Simulation summary

HSE06 hybrid DFT gives Ba1 Rh2 Sn1 (R-3m) (-1.5% [0001] uniaxial strain) a volume of 24.4 Å³ per atom.
SOGGA gives Mg2ZnBe3As3H3 (R3) a volume of 12.5 Å³ per atom.
r2SCAN meta-GGA predicts that Au1 La1 S3 Sr1 (Cmcm) has a theoretical smallest direct gap of 1.970 eV.
HSE06 hybrid DFT gives ScPt2Zn3 (P6/mmm) a lowest optical phonon at the zone centre (negative if imaginary) of 44.02 cm⁻¹.